InLa6Se8 (space group Fm-3m); GGA-PBEsol; density of states N(E) averaged over approximately EF ± 0.4 eV: 0.421 states/eV per atom; VRH shear modulus G: 26.55 GPa; E_VRH: 69.84 GPa; C11: 151.1 GPa; C12: 19.06 GPa; C44: 12.86 GPa
TaV5SiC3 (space group P3m1); r2SCAN+SOC; magnetic moment: 0.1 μB per atom
alpha-manganous sulfate, -1.2% biaxial strain in the (001) plane; PBEsol+U; calculated Eg: 3.8 eV
AlGaZn2La (space group Imm2); r²SCAN; density of states N(E) averaged over approximately EF ± 0.2 eV: 0.281 states/eV per atom
HNiO2 (space group Pmn2_1); r2SCAN+rVV10; ΔHf: -1.1 eV atom⁻¹; vs observed: HNiO2 (phase not stated): formation enthalpy = -391.2 kJ/mol (298 K)
HgSrBaGe (space group F-43m); PET-OMAD-S (machine-learned potential); polycrystalline longitudinal sound velocity: 2.997 km s⁻¹; polycrystalline shear wave velocity: 1.745 km s⁻¹; ΘD (elastic): 183.9 K
La2Hf2O7 (space group C2/m); r²SCAN; ρ_calc: 6.282 g/cc; avg. NN distance rNN: 2.040 Å; unit-cell edge length a: 7.094 Å; lattice parameter b: 10.09 Å; unit-cell parameter c: 5.615 Å; conventional unit-cell parameter β: 100.8 deg; vs observed: La2Hf2O7 (pyrochlore, Fd-3m): density = 7.84 g/cm³
2H-tantalum disulphide; mBEEF; density of states N(E) averaged over approximately EF ± 0.2 eV: 0.777 states/eV per atom
Hg3BeSeTe3 (space group Amm2); r²SCAN; ΔHf: -0.2 eV atom⁻¹
V5Se4 (space group I4/m), +1.5% uniaxial strain along [100]; PBEsol+DMFT; largest long-lived d-shell local moment in the paramagnetic state: 0.405 μ_B; maximum short-time (τ = 0) d-shell moment: 1.944 μ_B; quasi-particle mass in units of the bare band mass: 1.427
Fe7Ni (space group Pmmm); optPBE-vdW (remark: doubtful: it includes the strain energy of another functional's geometry); ΔHf: 0.0 eV atom⁻¹
PdCo2VN (space group P4/mmm); GGA-PBEsol; magnetic moment: 0.3 μB per atom
AlScCu2Se4 (space group I-42m); GGA-PBEsol (remark: doubtful); hole conductivity effective mass (directional harmonic mean): 0.843 m_e
ordered Hg0.5Zn0.5S0.5Te0.5 (space group R3m); vdW-DF2 (remark: without LO-TO splitting); highest-frequency Γ mode without LO–TO splitting: 249 cm^-1
C3Si (space group Pmma), +4.5% biaxial strain in the (001) plane, other dimensions held; GFN1-xTB (tight binding); E_strain: 64.02 meV/atom; average in-plane stress (tensile positive): 25.18 GPa
FeNi5 (space group P4/mmm); RPA@PBEsol (remark: doubtful: it includes the strain energy of another functional's geometry); ΔHf: 0.0 eV atom⁻¹